Within r2SCAN + Landauer transport, Mo at the Σ9 (221)[1-10] symmetric tilt grain boundary in fcc Cu (substituting for Cu, 5.21 solute atoms per nm²) (remark: this method missed its lab check on pure metals' clean boundaries; the solute changed the boundary's structure; may not be converged) is found to have a RA_doped − RA_clean of 0.737 fΩ m², a resistance-area product of 0.986 fΩ m², a mean electron reflection probability of 52.9 % and an areal Landauer conductance of 0.5364 ×10¹⁵ S/m².
Within PBEsol + Landauer transport, N interstitial at the asymmetric 70° (10 $\bar{6}$ $\bar{4}$ 1)/(8 $\bar{6}$ $\bar{2}$ $\bar{9}$) grain boundary in hcp Ru (position 16 in the MLIP stability order of 130 sites (most stable = 1), coverage of 0.99 solute atoms per nm²) (remark: the same calculation in r2SCAN missed its lab check on pure metals' clean boundaries) is found to have a RA_doped − RA_clean of -0.014 fΩ m², a resistance-area product of 0.748 fΩ m², a mean reflection coefficient for electrons arriving from the (10 $\bar{6}$ $\bar{4}$ 1) grain of 51.1 %, a mean reflection coefficient for electrons arriving from the (8 $\bar{6}$ $\bar{2}$ $\bar{9}$) grain of 57.0 % and an areal Landauer conductance of 0.7219 ×10¹⁵ S/m².
Within PBEsol + Landauer transport, Si at the Σ17 (530)[001] symmetric tilt grain boundary in bcc Mo (substituting for Mo, 1.15 solute atoms per nm²) (remark: the same calculation in r2SCAN missed its lab check on pure metals' clean boundaries; the solute changed the boundary's structure; may not be converged) is found to have a RA_doped − RA_clean of 0.010 fΩ m², a resistance-area product of 0.821 fΩ m², a mean electron reflection probability of 50.4 % and an areal Landauer conductance of 0.6137 ×10¹⁵ S/m².
C at the asymmetric 52.2° grain boundary (3 -4 0)/(2 -11 10) (Σ75) in fcc Ir (lowest arrangement found, 3.61 solute atoms per nm²) was studied in LAK + Landauer transport (remark: the same calculation in r2SCAN missed its lab check on pure metals' clean boundaries), where its RA_doped − RA_clean equals 0.081 fΩ m², its resistance-area product equals 0.697 fΩ m², its mean reflection coefficient for electrons arriving from the (3 $\bar{4}$ 0) grain equals 58.5 %, its mean reflection coefficient for electrons arriving from the (2 $\bar{1}$1 10) grain equals 57.8 % and its areal Landauer conductance equals 0.8334 ×10¹⁵ S/m².
Mo substituting for Al at the Σ3 (112)[1$\bar{1}$0] symmetric tilt grain boundary in CsCl-type RuAl (1.15 solutes per nm² of boundary) was studied in PBEsol + Landauer transport (remark: the same calculation in r2SCAN missed its lab check on pure metals' clean boundaries; may not be converged), where its RA_doped − RA_clean equals 0.069 fΩ m², its resistance-area product equals 0.691 fΩ m², its mean electron reflection probability equals 48.5 % and its areal Landauer conductance equals 0.7027 ×10¹⁵ S/m².
Ni at the Σ5 (210)[001] symmetric tilt grain boundary in fcc Rh (substituting for Rh, 3.1 solute atoms per nm²) was studied in LDA + Landauer transport (remark: the same calculation in r2SCAN missed its lab check on pure metals' clean boundaries; what a magnetic solute adds depends strongly on the functional; the functionals differ on the solute's moment; may not be converged; its magnetic state is unsure), where its RA_doped − RA_clean equals 0.099 fΩ m², its resistance-area product equals 0.415 fΩ m², its mean electron reflection probability equals 49.3 % and its areal Landauer conductance equals 1.189 ×10¹⁵ S/m².
Within LDA + Landauer transport, Mn substituting for Al at the Σ3 (112)[1$\bar{1}$0] symmetric tilt grain boundary in CsCl-type NiAl (4.98 solutes per nm² of boundary) (remark: the same calculation in r2SCAN missed its lab check on pure metals' clean boundaries; what a magnetic solute adds depends strongly on the functional; may not be converged) is found to have a RA_doped − RA_clean of 0.289 fΩ m², a resistance-area product of 0.562 fΩ m², a mean electron reflection probability of 37.2 % and an areal Landauer conductance of 0.6611 ×10¹⁵ S/m².
C at the asymmetric 82° grain boundary (-1 3 -2)/(-1 0 1) in C54 TiSi2 (lowest arrangement found, 4.97 solute atoms per nm², with a the shortest axis and c the longest) was studied in LAK + Landauer transport (remark: the same calculation in r2SCAN missed its lab check on pure metals' clean boundaries), where its RA_doped − RA_clean equals 0.55 fΩ m², its resistance-area product equals 2.52 fΩ m², its mean reflection coefficient for electrons arriving from the ($\bar{1}$ 3 $\bar{2}$) grain equals 61.3 %, its mean reflection coefficient for electrons arriving from the ($\bar{1}$ 0 1) grain equals 62.2 % and its areal Landauer conductance equals 0.2450 ×10¹⁵ S/m².